With r²SCAN, we obtain for a 2D sheet of H2Cd2O3 in P-3m1, trigonal (1L nanosheet) an EA of 2.46 eV.

Calculations on intermetallic Ti8MnFe5Pd2 in I4/mmm, tetragonal with PBEsol yield a mean atomic volume of 13.2 A^3/atom.